[HSE06 on r2SCAN geometries] amorphous phase of In-Ga-Zn-O with 1:1:4 cation stoichiometry, O atom (bonded to 1 Ga and 2 Zn; to 1 Ga and 3 Zn without the defect; 3.80 Å from the defect) at interstitial H (charge -1; as a hydroxyl; nearest metals Zn at 2.5 Å, Zn at 2.5 Å, In at 2.7 Å, Zn at 2.7 Å and Zn at 2.8 Å) (remark: such values missed their lab check; a learned potential made the glass; metals trap two of the electrons, and in HSE06 such forms are almost never as stable as charge +1; includes a lasting rearrangement of the glass): ¹⁷O quadrupolar coupling constant C_Q = -4.79 MHz
[DD-PBE0 on HSE06 geometries] alpha-Al2O3, chlorine–carbon defect pair (Cl_O–C_O), charge 0, spin 1/2, about C1 symmetry, nucleus: Al with 5 O at 1.78 to 2.03 Å and 1 Cl at 2.28 Å, 4.86 Å from the atom with the most spin (remark: the isotropic part lacks core polarization): ²⁷Al isotropic hyperfine coupling constant = 19.1 MHz, ²⁷Al anisotropic hyperfine constant b (A∥ = a + 2b) = 2.06 MHz
[DFT-HSE06] α-quartz SiO2, copper–germanium defect pair (Cu_i–Ge_Si), charge +2, spin 1/2, about C1 symmetry, nucleus: O with 1 Si at 1.68 Å, 1 Ge at 1.78 Å and 1 Cu at 2.16 Å, 2.16 Å from the atom with the most spin (remark: the sign means little, as η is near 1): quadrupolar coupling constant χ of oxygen-17 = 5.67 MHz, asymmetry of the EFG tensor = 0.94
[RPBE//r2SCAN+rVV10] (01-12) surface of α-AlF3 at its hexacoordinate site, reaction Al(NH2)3* → Al vacancy + Al(NH2)3(g) at a top Al atom (originally bonded to 6 F), A = 1.92 nm² per surface cell (remark: not checked against measurements): ΔE_des of the etch product = 4.02 eV
[r2SCAN+rVV10] bare Co(0001), reaction SiH3* → SiH2* + H* (further dissociation; following SiH4 → SiH3* + H*; the grafted Si is bonded to three Co of the surface), 0.84 nm² cell: d(Si–H) at the TS (bond cleaved) = 1.98 Å, lower bound on the imaginary frequency of the transition state = 491 cm-1
[r2SCAN on HSE06 geometries] wurtzite AlN, yttrium–magnesium defect pair (Y_Al–Mg_Al), charge 0, spin 1/2, about Cs symmetry, nucleus: Al with 4 N at 1.85 to 1.88 Å, 1.87 Å from the atom with the most spin, mean of 2 alike: ²⁷Al CQ = -4.75 MHz, net unpaired spin inside the atomic Voronoi polyhedron = -0.005 electrons
[HSE06 on r2SCAN geometries] amorphous phase of In-Ga-Zn-O with 2:1:3 cation stoichiometry, O atom (bonded to 3 In and 1 Zn; 2.99 Å from the defect) at interstitial H (charge +1; as a hydroxyl; nearest metals In at 2.5 Å, In at 2.7 Å, In at 2.8 Å, Zn at 2.9 Å and Zn at 3.1 Å) (remark: such values missed their lab check; a learned potential made the glass): ¹⁷O quadrupolar coupling constant C_Q = 4.54 MHz
[r2SCAN+rVV10//rev-vdW-DF2] SiHCl3* → SiCl3* + H* step on PtSi(011) with Si termination, axes b < a < c, and 17.7 Pt per nm² preadsorbed, lateral cell area: 1.58 nm² (remark: the same calculation in rev-vdW-DF2 missed its lab check on clean surfaces' barriers; the saddle is mainly another motion than the bond's breaking): saddle-point energy with respect to the gaseous reactant = -0.81 eV
[rev-vdW-DF2] dissociation of adsorbed SiFCH3 into adsorbed CH3 and SiF on Ni/Si-terminated NiSi(010) (lattice parameters b < a < c) (remark: not checked against measurements): ΔrE for separately adsorbed species = -0.39 eV
[HSE06 on r2SCAN geometries] amorphous phase of In-Ga-Zn-O with 2:3:1 cation stoichiometry, In atom (neighbours O at 2.16, 2.20, 2.21, 2.22 and 2.49 Å; H at 1.81 Å; nearest metal Ga at 3.02 Å; 1.81 Å from the defect) at an O vacancy with one H 2.1 Å away (charge -1; as H on metal; the missing O was bonded to 1 In and 2 Ga; the metals nearest to the vacant site are Ga at 1.6 Å, Ga at 1.6 Å, In at 2.3 Å, Ga at 3.5 Å and Ga at 3.8 Å) (remark: such values missed their lab check, which had only other elements; a learned potential made the glass; metals trap two of the electrons, and in HSE06 such forms are almost never as stable as charge +1): ¹¹⁵In quadrupole coupling C_Q (eQV_zz/h) = -321 MHz, asymmetry ηQ of the quadrupole coupling tensor = 0.28
[HISS] ordinary bond between two As atoms in the near-interface region of Al2O3 on (001)-oriented, As-terminated GaAs, 1.5 Å into the GaAs from interface 2, the lower As-terminated (001) face of GaAs against Al2O3, at a site bonded to 1 Al + 1 As + 2 Ga, Fermi level at the VBM of GaAs (remark: one site in one model; a lower state of another sort isn't counted; not checked against measurements): E_f(q = 0) relative to the neutral as-built site = 0.00 eV
[rev-vdW-DF2] MoO2F2* on Zn-precovered Mo(110), 14.3 Zn nm⁻², lateral cell area: 1.12 nm²: net Bader charge of the adsorbate = -1.05 e, change in work function due to adsorption = 0.53 eV, largest harmonic frequency of the adsorbed species = 820 cm-1
[binary-encounter-Bethe (BEB) theory on G0W0 levels//ωB97X-D3(BJ)] gaseous AsH2(NEt2), name: (diethylamino)arsine (remark: not checked against measurements): total electron-impact ionization cross section at 70 eV = 19.3 Å², total electron-impact ionization cross section at 100 eV = 18.5 Å², total electron-impact ionization cross section at 200 eV = 14.3 Å², total electron-impact ionization cross section at 500 eV = 8.24 Å², total electron-impact ionization cross section at 1000 eV = 4.95 Å²
[PBEsol on r2SCAN geometries] initially bare W(110), then modified (added Cl: 10.6 per nm²), recoil ejection of WCl from the surface, kick along the outward normal to the group WCl as a whole, which has 10 W-W bonds to the surface and whose W lies 2.38 Å below the highest atom, 0.85 nm² cell at 0 K (remark: the same calculation in r2SCAN missed its lab check on differences between elements' cohesive energies): E_removal (neutral WCl to infinite separation, unrelaxed) = 9.76 eV
[r2SCAN with semicore states] amorphous In-Ga oxide (In:Ga = 2:1), In atom (bonded to 6 O at 2.04 to 2.47 Å), defect-free, quenched sample 6 (remark: such values missed their lab check, which had only other elements; a learned potential made the glass): ¹¹⁵In quadrupole coupling C_Q (eQV_zz/h) = 440 MHz
[ωB97M-V without VV10//ωB97X-D3(BJ)] gaseous Fe(chd)(CO)3, name: tricarbonyl(1,3-cyclohexadiene)iron: dipole moment = 2.00 D
[PBEsol on rescaled r2SCAN geometries] TiSi2 in Fddd, freestanding 1.24-nm-thick (111)-oriented thin film, cell setting a shortest and c longest, 20 layers thick, Si termination top and bottom with the cut 0.28 Å above the next Si layer, ordered adsorbed N at 4.4 nm⁻² on the top side only, 300 K, current flowing along [1-10] (remark: not checked against measurements): ballistic conductance per unit width G/W = 6.25 G₀/nm, conductance per unit cross-section in the ballistic limit = 0.392 ×10¹⁵ S/m², ballistic conductance per unit area relative to bulk = 0.628, relative conductivity σ/σ_bulk (constant-τ approximation, same τ for both) = 0.312
[LAK on r2SCAN geometries] β-Ga2O3 (C2/m) with Ta on 2.5% of the Ga sites (9.5×10²⁰ cm⁻³), periodic array of neutral dopants, site beside 6 O, at the undoped r2SCAN lattice, site symmetry m, no spin-orbit coupling (remark: not checked against measurements): Fermi level referenced to the CBM in the charged, jellium-compensated undoped cell with as many conduction electrons = 1.026 eV
[HSE06 at r2SCAN's lattice] 4H-SiC, substitutional boron on the carbon site (B_C), 4H, Q = 0, close to C_3v symmetry: mean bond length d_B–Si from the defect B to its 4 nearest Si atoms (96-atom host supercell, 1×1×1 k-mesh) = 1.950 Å
[PBE0-D3(BJ)//ωB97X-D3(BJ)] gas-phase ion-pair formation e⁻ + HfH(NMe2)2 → HfH(NMe2)⁻ + NMe2⁺ (rearranged) + e⁻ (remark: not checked against measurements): minimum energy thermochemically required for the reaction at 0 K = 9.66 eV
[HSE06 on r2SCAN geometries] non-crystalline InGaZnO4, Zn atom (neighbours O at 1.96, 2.08 and 2.12 Å; H at 1.62 Å; nearest metal Zn at 2.88 Å; 1.62 Å from the defect) at an O vacancy with one H 4.0 Å away (charge -1; as H on metal; the missing O was bonded to 1 In, 1 Ga and 1 Zn; the metals nearest to the vacant site are Ga at 1.4 Å, In at 1.7 Å, Zn at 2.2 Å, Zn at 3.3 Å and In at 3.5 Å) (remark: such values missed their lab check; a learned potential made the glass; metals trap two of the electrons, and in HSE06 such forms are almost never as stable as charge +1): C_Q (e²qQ/h) of ⁶⁷Zn = 21.9 MHz, asymmetry ηQ of the quadrupole coupling tensor = 0.12
[PBEsol ΔSCF on r2SCAN geometries] zincblende ZnSe, substitutional scandium on the zinc site (Sc_Zn), charge +1, atom: Se with 3 Zn at 2.50 Å and 1 Sc at 2.56 Å, 2.6 Å from the defect (remark: such values missed their lab check, which had only other elements): Se 3d core-level shift relative to the perfect crystal = 0.39 eV
[dielectric-dependent range-separated hybrid r2SCAN] Cs adatom on free-standing monolayer 2H-WSe2 (remark: a shallow level, mostly set by the cell's size; depends on the cell's size; such values missed their lab check): (+/0) CTL above the VBM = 1.89 eV, (+/0) CTL below the CBM = 0.69 eV, (+1/0) transition level referenced to vacuum = -3.88 eV
[DFT-r2SCAN] near-interfacial Ga_i defect in an a-HfO2/a-InGaZn4O7 stack, z = 0.1 Å into a-HfO2 (z = 0 at interface 2), nearest bonded atoms 5 O at q = +3 and 5 O at q = +1 (remark: one site in one model; a metastable level in HSE06; the same calculation in HSE06 missed its lab check): +2/+1 CTL referenced to the VBM of amorphous InGaZn4O7 = 1.29 eV
[DFT-r2SCAN] zincblende ZnS in F-43m, hydrogen–hydrogen defect pair (H_i–H_i), in the q = 0 charge state: average net Bader charge of 4 zinc atoms at a distance of 2.4 Å from the defect centre = 0.95 e, average net Bader charge of 6 sulfur atoms at a distance of 2.7 Å from the defect centre = -0.93 e, average net Bader charge of 6 zinc atoms at a distance of 4.5 Å from the defect centre = 0.94 e
[DFT-HSE06] C in Fd-3m, Au on C's site, charge 0, spin 3/2, about Td symmetry, nucleus: Au with 4 C at 1.91 Å, part of the defect and with the most spin: net unpaired spin inside the atomic Voronoi polyhedron = 0.638 electrons, site-projected net spin of s character (PAW sphere) = -0.020 electrons, p-projected spin magnetization within the atom's PAW sphere = 0.453 electrons, d-orbital spin population in the atom's PAW sphere = 0.355 electrons
[r2SCAN on r2SCAN+rVV10 geometries] Al in place of Hf at the 180° domain wall on (010) in polar orthorhombic (Pca21) HfO2, with the tetragonal pattern kept and the polar layers in register, at -1% biaxial strain across the polar axis, charge -1, defect at (0, 0, 0) of the non-polar parent's cell, one defect per 53 Å² of wall (remark: not checked against measurements; the wall slides freely from some places; the wall is held partway through a step, so it depends on the defects' spacing; uncorrected for its images' field, which can attract the wall): defect binding energy at the domain wall, where positive values favour binding = 0.237 eV
[r2SCAN ΔSCF on HSE06 geometries] pseudomorphic Al0.25Ga0.75N on GaN(0001), N atom (bonded to 1 H at 1.01 Å and 3 Ga at 1.95 Å; bonded to the added H; 6.3 Å into the Al0.25Ga0.75N from the interface at the Ga face (0001) of GaN) at interstitial H (charge +1; 5.3 Å into the Al0.25Ga0.75N from the interface at the Ga face (0001) of GaN) in a stack (remark: atoms' shifts narrowly missed their lab check; one small model of the interface; the alloy is an ordered stand-in): EB(N 1s, with defect) − EB(N 1s, same atom without defect) = 1.27 eV
[PBEsol on rescaled r2SCAN geometries] PdSi in Pnma, freestanding NW (wire axis ∥ [100], D = 0.97 nm), wire stoichiometry Pd14Si14, 28 atoms in the 1D unit cell (remark: partly reconstructed from the ideal cut): electronic density of states at the Fermi energy, N(EF) = 0.191 states/(eV atom)
[HISS] substitutional F at the O site in a-InGaZnO with In:Ga:Zn = 3:1:1, on the site of a host O formerly bound to In (2.10 Å), In (2.18 Å), In (2.23 Å) and In (2.40 Å) (remark: a learned potential made the glass; not checked against measurements; one site in one model; includes a lasting rearrangement of the glass): Fermi level, counted upwards from the conduction band minimum, at which the ion takes two electrons and parts into a neutral O vacancy and a distant ion (charge +1) = 0.55 eV
[r2SCAN+rVV10] HfO2 in the tetragonal P42/nmc phase with 6.25% strontium and 12.5% tantalum substitution on the cation sublattice, fully relaxed, single Hf26Ta4Sr2O64 SQS (remark: the tetragonal cell is distorted, and is tetragonal only on average): average volume per cation = 33.38 Å^3
[PBE0-D3(BJ)/SMD//B3LYP-D4] Ge-Si bond oxidation by H2O2 + NH3 in water (SiGe, cluster model GeH(OH)2-SiH3), 3 extra explicit H2O, preassociated etchant at 1 mol/L, multistep oxidation (remark: this method missed its lab check; ωB97M-V's barriers for Ge and SiGe are far above those from measured etch rates): Gibbs energy of activation at 25 °C taken as the largest increase from the reactants or any preceding minimum = 49.1 kJ/mol, log10(k_Eyring/s⁻¹) per bond at 25 °C with 1 mol/L pre-associated etchant = 4.2